Simulation summary

We ran r2SCAN+SOC on a neutral strontium-on-lanthanum antisite (site 1 of 2) in strontium lanthanum silicide Sr3La3Si4 (C2) (30-atom cell, from the pure elements) (remark: doubtful: it includes the strain energy of another functional's geometry) and found that its formation energy is 0.78 eV. When the intermetallic NbNiSn(110) surface (F-43m) (12.6 Å film) is calculated with DFT (r2SCAN), the density of states within about 0.2 eV of the Fermi level is 0.596 states/eV per atom. We ran DD-PBE0 on F substituting for O (next to 1 Hf and 2 Zr) in HfZr2TiO8 (C2/m) (1 in 24) and found that its calculated widest gap near the Fermi level is 2.703 eV, its calculated gap between filled and empty levels is 1.722 eV, its net spin moment of the cell is 1 μB and its largest spin moment on one atom is 0.757 μB. When the yttrium scandium oxide Y2Sc2O (P4/mmm) is calculated with r2SCAN+SOC, the density of states within about 0.4 eV of the Fermi level is 1.054 states/eV per atom.